{"formula": "monoclinic Sn₄SeSTe₂", "sg": "Pm", "xc": "optB88-vdW", "mean electron effective mass [m_e]": 0.20}
{"formula": "monoclinic Bi₄Sb₂Se₉", "sg": "C2/m", "xc": "BLYP+D3", "mean electron effective mass [m_e]": 0.16}
{"formula": "K2Zn2ScInCl12", "sg": "C2", "xc": "DFT-r2SCAN", "remark": "doubtful: two programs disagree under PBEsol", "mean electron effective mass [m_e]": 5.65}
{"formula": "CsRbLi2Cd2Te4", "sg": "C222", "xc": "DFT (LDA)", "mean electron effective mass [m_e]": 0.15}
{"formula": "triclinic K₄In₄AsP₃", "sg": "P1", "xc": "r2SCAN+D3(BJ)", "remark": "doubtful", "mean electron effective mass [m_e]": 0.39}
{"formula": "SrSb2O6", "sg": "C2/m", "xc": "DFT-HSE06", "mean electron effective mass [m_e]": 0.41}
{"formula": "trigonal GeBiTe₃", "sg": "P-31m", "case": "atomically thin sheet, 3 layers", "xc": "DFT (LDA)", "mean electron effective mass [m_e]": 0.08}
{"formula": "monoclinic AgAuN₂O₆", "sg": "P2", "xc": "DFT-PBEsol", "mean electron effective mass [m_e]": 1.64}